monoclinic Rh5PtAl6 (C2/m, #12), Pb at the Al position (PbAl) (next to 6 Al, 2 Pt and 6 Rh), site fraction 1/18; PBEsol; substitution energy: 3.6 eV
rhombohedral Ca3N2 (R-3c, #167); DD-RSH-CAM; calculated largest Eg near the Fermi energy: 2.009 eV; calculated gap between the highest occupied and lowest unoccupied levels: 2.009 eV; vs experiment: Ca3N2 (α, anti-bixbyite, Ia-3): band gap = 1.55 eV
RbMgCrF6 (P312), (11-20) surface, 7.8 Å film; r²SCAN+rVV10; maximum site-projected spin moment: 2.551 μB
monoclinic VSn3S3Se5 (Pm, #6); r²SCAN+D3(BJ); net spin moment: 0.1 μB per atom
rhombohedral HgZn4S2Te3 (R3m, #160), neutral Te antisite on the Hg site (TeHg), pure-element reservoirs, 40-atom supercell; rMS-RPBEl (remark: doubtful: it includes the strain energy of another functional's geometry); E_f: 2.0 eV
tetragonal LaAg2Si2 (I4/mmm, #139); SCAN+rVV10; calculated energy band gap: 0.0 eV
NbPtS3Te (Pm); r²SCAN+D3(BJ); bulk modulus B0: 53 GPa
Sr2TeI2 (P-3m1), Se substituting for Te, 1 in 7; HSE06+D3(BJ) (remark: doubtful: it includes the strain energy of another functional's geometry); substitution energy: -0.6 eV
tetragonal Ba2Sr2Zn (I4/mmm, #139); r2SCAN; density of states within about 0.4 eV of the Fermi energy: 1.097 states/eV per atom
trigonal Cd2HgS3 (P3m1, #156); PBEsol; calculated Eg^dir: 0.325 eV
cubic MgLa4Ru (F-43m, #216); r2SCAN; formation enthalpy: -0.2 eV atom⁻¹
monoclinic Hf2PtAu(010) surface (P2_1/m, #11), t_film = 8.7 Å; r2SCAN; E_vac − EF: 4.2 eV
triclinic Sr3Hf3HO8 (P1, #1), close dopant pair; r2SCAN (remark: doubtful: the cells may differ in a second way, such as a distortion that only some of them made, so their differences needn't come from the stated change); E(pair) − E(isolated defects): -1.103 eV
trigonal Pt4Cu2Al9 (P3m1, #156), Ga at the Al position (GaAl) (site 6 of 9), site fraction 1/27; PBEsol; substitution energy: 0.4 eV
tetragonal GdFe2B2(100) surface (I4/mmm, #139), t_film = 3.6 Å; PET-OMat-S (machine-learned potential); γ_surf: 2.4 J/m^2
orthorhombic HgZnSe2 (Pmn2_1, #31), neutral interstitial Se (Se_i), pure-element reservoirs, 32-atom supercell; HSE06; E_f: 1.7 eV
ScSe2, isolated sheet; PBEsol; calculated largest Eg near the Fermi energy: 1.547 eV; calculated gap between the highest occupied and lowest unoccupied levels: 1.547 eV
orthorhombic YWO4(010) surface (Cmmm, #65), t_film = 10.3 Å; r2SCAN; average nearest-neighbor distance ⟨dNN⟩: 1.994 Å; slab thickness between the outermost nuclei: 9.341 Å; closest atom–atom distance: 1.889 Å
monoclinic PdCuBr6 (C2/m, #12), isolated sheet, thickness 1 layer; HSE06+D3(BJ); calculated energy band gap: 1.3 eV
rhombohedral MgLa2GeO6 (R-3, #148); r2SCAN; lattice constant a: 5.519 Å; lattice parameter c: 13.33 Å
Y2Si2O7 (P43212); r2SCAN; average electron effective mass: 1.26 mₑ
monoclinic Al2In2AsSb3 (C2, #5); HSE06; calculated energy band gap: 1.1 eV
orthorhombic BaSrPdAg3Ga4 (I2_12_12_1, #24); optB88-vdW (remark: doubtful: it includes the strain energy of another functional's geometry); formation enthalpy: -0.4 eV atom⁻¹
cubic K4AuCl3 (Pm-3m, #221), Te at the Cl position (TeCl), site fraction 1/12; r²SCAN+D4; total magnetization of the cell: 1 μB; maximum site-projected spin moment: 0.683 μB
rhombohedral Ti8C5 (R-3m, #166), Si at the C position (SiC) (site 3 of 3), site fraction 1/10; r2SCAN; substitution energy: 4.0 eV
6R-TaS2 (R3m, #160), Nb at the Ta position (NbTa) (site 2 of 2), x_Nb = 12.5%; optB88-vdW (remark: doubtful: the cells may differ in a second way, such as a distortion that only some of them made, so their differences needn't come from the stated change); density of states within about 0.4 eV of the Fermi energy: 0.517 states/eV per atom
monoclinic Ir2Co5(001) surface (C2/m, #12), t_film = 5.6 Å; r2SCAN; E_vac − EF: 4.6 eV
SrLaAgIn (F-43m), (110) surface, 8.2 Å film; HSEsol+SOC (remark: doubtful); density of states within about 0.2 eV of the Fermi energy: 0.626 states/eV per atom
Cs2KRbTeSe5 (Cm); r2SCAN; formation enthalpy: -1.0 eV atom⁻¹
monoclinic CdHg6Te7 (Cm, #8), Se at the Te position (SeTe) (site 6 of 7), site fraction 1/21; r2SCAN; substitution energy: 0.0 eV
tetragonal Zr4AuIn3(110) surface (P4/mmm, #123), t_film = 6.6 Å; HSE06; E_vac − EF: 3.9 eV
trigonal ZrTaSe4 (P-3m1, #164), Br at the Se position (BrSe) (next to 3 Ta), site fraction 1/16; optB88-vdW (remark: doubtful: it includes the strain energy of another functional's geometry); substitution energy: -0.7 eV